First-principles data

Formula  Symmetry  Functional  Remark  Result
Ti2CoS3  P6_322, no. 182  DFT (PBEsol)  not the ground state  N(E) within ~0.4 eV of E_F 1.001 states/eV per atom; degree of spin polarisation around E_F -8.86 %; Γ-point frequency of the computational cell's topmost phonon branch 383.9 1/cm; largest on-site spin moment 1.257 μB
Mn4Al4Si3Ge  I4mm  DFT-LDA  -  N(E) within ~0.4 eV of E_F 0.623 states/eV per atom; degree of spin polarisation around E_F -39.37 %; largest on-site spin moment 1.728 μB
RuPd2NiGe2  P-4m2  DFT-LDA  -  N(E) within ~0.4 eV of E_F 0.817 states/eV per atom
CaMg2VO4  Cmmm, no. 65  DFT (PBEsol)  not the ground state  N(E) within ~0.4 eV of E_F 0.167 states/eV per atom; degree of spin polarisation around E_F 56.39 %; modulus of rigidity (Hill average) 97.48 GPa; aggregate Young's modulus Y (VRH) 239.1 GPa; Γ-point frequency of the computational cell's topmost phonon branch 540.1 1/cm; largest on-site spin moment 2.131 μB